DFT results

With r²SCAN, we obtain for a (023) slab of AlLa$_{2}$N$_{3}$ [C2/c, monoclinic] an E$_{surf}$ of 1.2 J/m².